Simulation summary

According to DFT-PBE, LiB2H7 (space group Fdd2) has an atomic volume of 12.4 Å³/atom.

According to DFT (r2SCAN), Y2ZnS4 (space group Fd-3m) has a net magnetic moment μ of 0.00 μB per atom.